Calculated properties

Q: What does HSE06 give for a (110)-oriented slab of MgIrZn intermetallic (approximately 9 Å thick, with Al on the outermost Mg sites)?
A: The calculated band gap is 0.00 eV.

Q: What does M06-2X give for ordered Mg0.5Zn0.5CN2 in I2_12_12_1, #24?
A: The calculated band gap is 7.17 eV.

Q: What does r2SCAN give for Ta substituting for Hf (next to 6 C) in Hf4NbC4N in R-3m (1 in 16)?
A: The lattice constant a is 3.240 Å, the lattice constant c is 39.55 Å, the mean distance from the doped site to its 6 nearest neighbours is 2.272 Å and the change in volume per atom is -0.640 %.

Task: estimate the LDA result for hafnium tungsten iridium oxide (Hf2WIrO8) in Cmm2, #35 (remark: doubtful: it includes the strain energy of another functional's geometry).
Answer: formation energy -2.80 eV/atom